Compound & Symmetry & System & Method & Remark & Result \\
\hline
tetragonal Y$_{3}$Ru$_{2}$Au & P4/mmm, #123 & Cu on the Au site ($\mathrm{Cu_{Au}}$), 1 in 4 & PET-OMAD-S (machine-learned potential) & - & substitution energy E$_{sub}$ 1.26 eV \\
Heusler FeCo$_{2}$Ge & - & Cd on the Co site ($\mathrm{Cd_{Co}}$), 1 in 16 & r2SCAN+rVV10 & - & density of states within about 0.4 eV of the Fermi energy 0.323 states/eV per atom; spin polarization near the Fermi level -8.77 %; total spin magnetic moment of the cell 47 μB; maximum spin magnetic moment on a single atom 3.170 μB \\
tetragonal Y$_{3}$ZnAl$_{2}$ & P4/mmm, #123 & Ga on the Al site ($\mathrm{Ga_{Al}}$), 1 in 8 & BEEF-vdW & - & substitution energy E$_{sub}$ -0.30 eV \\
monoclinic Co$_{2}$Hf$_{3}$Si$_{4}$ & C2/m, #12 & (110) surface plane, 14.2 Å film & r2SCAN & - & vacuum work function 3.81 eV \\
In2HfSe3 & P21/m & - & rev-vdW-DF2 & - & calculated density 6.508 g/cc; mean nearest-neighbour (NN) spacing 2.776 Å; unit cell dimension a 8.150 Å; unit-cell parameter b 3.852 Å; cell length c 10.58 Å; β angle of the conventional unit cell 97.82 degrees \\
cubic RuRhAl$_{2}$ & Fm$\bar{3}$m, #225 & (110) surface plane, 6.3 Å film & r2SCAN & - & surface energy γ 2.44 J/m2 \\
tetragonal SrMoF$_{6}$ & I4/m, #87 & (110) surface plane, 4.3 Å film & PBEsol & - & spin polarization near the Fermi level 100 %; maximum spin magnetic moment on a single atom 1.647 μB \\
A-site-ordered perovskite CaMn$_{3}$V$_{4}$O$_{12}$ & - & Se on the O site ($\mathrm{Se_{O}}$), 1 in 24 & HISS & - & total spin magnetic moment of the cell 38 μB; maximum spin magnetic moment on a single atom 4.367 μB \\
PdPb$_{2}$ & - & thin (100)-oriented layer, about 14 Å thick, with Ge for the outermost Pb & HSE06 & - & calculated band gap 0.00 eV \\
RuIr5Ga4 & P4/mmm & (110) surface, 8.0 Å film & r2SCAN & - & surface energy γ 1.88 J/m2 \\
Sr2CrTaO6 & I4/m & neutral O vacancy (6-fold site), 30-atom cell & r2SCAN & not the ground state & mean outward displacement of first-shell atoms from the defect site -0.042 Å; maximum host-atom displacement 0.111 Å \\
monoclinic Fe$_{3}$ZnSb$_{8}$ & P2/m, #10 & Si on the Sb site ($\mathrm{Si_{Sb}}$) (site 2 of 4), 1 in 16 & PBEsol & - & density of states within about 0.4 eV of the Fermi energy 0.559 states/eV per atom; spin polarization near the Fermi level -8.40 %; total spin magnetic moment of the cell 3.572 μB; maximum spin magnetic moment on a single atom 0.774 μB \\
orthorhombic CaPtAl$_{4}$ & Cmcm, #63 & (110) surface plane, 8.1 Å film & MS0 & doubtful: the cells may differ in a second way, such as a distortion that only some of them made, so their differences needn't come from the stated change & vacuum work function 3.71 eV \\
orthorhombic Ba4CoTaO8 & No. 65 & - & r2SCAN & - & unit cell dimension a 5.826 Å; unit-cell parameter b 13.11 Å; cell length c 5.812 Å \\
cubic V$_{4}$AlSe$_{8}$ & F$\bar{4}$3m, #216 & neutral B interstitial ($\mathrm{B_{i}}$), 26-atom cell & r2SCAN & doubtful & maximum spin magnetic moment on a single atom 1.956 μB \\
orthorhombic InBi$_{2}$Se$_{4}$ & Pbam, #55 & - & PBEsol & - & cell volume per atom 26.5 Å³/atom \\